{"formula": "rock salt lanthanum mononitride", "case": "under +4.5% shear between [110] and [001]", "xc": "LAK", "strain-induced change in total energy [meV per atom]": 9.356, "shear stress component [GPa]": 3.481}
{"formula": "MoN₂Nb", "sg": "P3̄m1, no. 164", "case": "-3% [0001] uniaxial strain, lateral dimensions fixed", "xc": "DFT (PBE)", "remark": "doubtful", "strain-induced change in total energy [meV per atom]": 24.52}
{"formula": "gamma-trisilicon tetranitride", "case": "-0.5% (001) biaxial strain", "xc": "CHGNet 0.3.0 (machine-learned potential)", "strain-induced change in total energy [meV per atom]": 0.547, "mean biaxial stress (tension positive) [GPa]": -2.134}
{"formula": "zirconium disulphide", "case": "sheet, +4.8% in-plane uniaxial strain perpendicular to the shortest lattice vector", "xc": "MACE-MPA-0 (machine-learned potential)", "strain-induced change in total energy [meV per atom]": 17.89, "uniaxial stress (tension positive) [N/m]": 2.934}